DFT results

A surface Ti atom (bonded to 5 O, and to F of the adsorbate; 0.6 Å below the adsorbate-free surface's top heavy atom) beside reacted ClF3 (split into ClF2 (on O) and F (on Ti)) on pristine anatase TiO2(101) (coverage 0.86 per nm²) was studied in r2SCAN on r2SCAN+rVV10 geometries (remark: other products may be lower), where its Bader charge of Ti (ground state) equals 2.36 e.